Computed values

PBEsol predicts that N_i in an m-HfO2(010) stack with TiN(001) electrodes on both sides (at interface 1, 2.1 Å away from the last atomic plane of the electrode, 9.4×10¹³ cm⁻²) (remark: one site in one model; the defect moves or rebonds away from this site; includes a wider rearrangement of the stack; not checked against measurements) has a formation energy at the electrode's Fermi level (against N2 molecules) of -3.01 eV.

HSE06 gives F at O's lattice site in an m-ZrO2(010) stack between TiN(001) electrodes, excess O 5.5 nm⁻² (N = 9.2×10¹³ cm⁻², m-ZrO2 site coordinated to 3 Zr, 7.3 Å from the electrode's outermost plane at interface 1) (remark: one site in one model; not checked against measurements) a formation energy at the electrode's Fermi level (against F2 molecules and O2 molecules) of -0.29 eV.